DFT results

PBEsol ΔSCF on r²SCAN geometries predicts that a nearest-neighbor Be_In–H_i pair in indium phosphide InP (charge 0, atom: P with 1 H at 1.42 Å and 3 In at 2.57 Å, 1.4 Å from the defect) (remark: such values missed their lab check, which had only other elements; one k-point can split like atoms by about 0.3 eV) has a P 2p core-electron binding energy shift (ΔCEBE) relative to the pristine lattice of 0.50 eV. PBEsol ΔSCF on r²SCAN geometries predicts that a nearest-neighbor V_Ga–H_i pair in gallium phosphide GaP (charge -2, atom: P with 1 H at 1.42 Å and 3 Ga at 2.36 Å, 1.4 Å from the defect) (remark: such values missed their lab check, which had only other elements; one k-point can split like atoms by about 0.3 eV) has a P 2p core-electron binding energy shift (ΔCEBE) relative to the pristine lattice of -0.19 eV.